Calculated properties

P63mc ZnO containing 1.2×10²¹ cm⁻³ of Sb_Zn substitutional defects (2.78% of Zn sites), periodic array of neutral dopants, at the undoped r2SCAN lattice, site symmetry 3m, no spin-orbit coupling
functional: LAK on r2SCAN geometries
remark: not checked against measurements; another form is close in energy, and other methods may prefer it
mean energy of the Sb p level in the conduction band (above the valence band edge): 3.67 eV
bottom of the Sb p level in the conduction band (above the valence band edge): 3.52 eV
top of the Sb p level in the conduction band (above the valence band edge): 3.72 eV
filling of the Sb p level in the conduction band: 0.0 %
share on Sb of the Sb p level in the conduction band: 36 %